DFT results

chalcopyrite silver thiogallate, -1.2% uniaxial strain along [110]; DD-r2SCANH; computed VBM–CBM gap: 2.6 eV; vs experimental value: unstrained AgGaS2 (chalcopyrite, I-42d): band gap = 2.69 eV (300 K, direct)